Computed values

## Pt2Ho5Te2 (Cmce)
r2SCAN results
formation energy: -1.4 eV/atom

## Cu2CdGeSeS3 (Cm), interstitial Be
r²SCAN, against HSE06's band edges results
defect's donor level, below the conduction-band bottom: 0.28 eV
defect's deepest level, from the nearer band edge: 0.28 eV

## GaRh4Sc3 (R-3m), (01-18) facet
r2SCAN results
work function: 4.1 eV

## PdBa2Ge3 (Fmmm), face: (0 1 0)
r2SCAN results
surface energy of the lowest termination of (010): 0.71 J/m²